Calculated properties

* La$_2$YSb$_2$ (P4/mbm), substitutional silicon impurity at the antimony site (Si$_\text{Sb}$), 1 of 16 replaced: SG4 (remark: doubtful: it includes the strain energy of another functional's geometry) substitution energy 0.88 eV